free-standing (1̄11) slab of monoclinic (P21/c) HfO₂ with 6 cation layers, 2×1 cell, bare, doped with 2 Al for Hf and 1 O vacancy per 87 Å² cell, dopants in the outermost cation layer
functional: one-shot HSE06 on r2SCAN+rVV10 orbitals and geometries
remark: the same calculation in r2SCAN+rVV10 missed its lab check
segregation energy from the film's middle (negative if favorable): -0.829 eV per Al

free-standing (100) slab of polar orthorhombic (Pca21) ZrO₂ with 6 cation layers, polar axis c, 1×2 cell, bare, doped with 2 Al for Zr and 1 O vacancy per 51 Å² cell, dopants in the second cation layer
functional: LDA on r2SCAN+rVV10 geometries
remark: the same calculation in r2SCAN+rVV10 missed its lab check; the doped film is only metastable; includes the doped film's leaving its phase with the dopants in the middle
segregation energy from the film's middle (negative if favorable): 0.024 eV per Al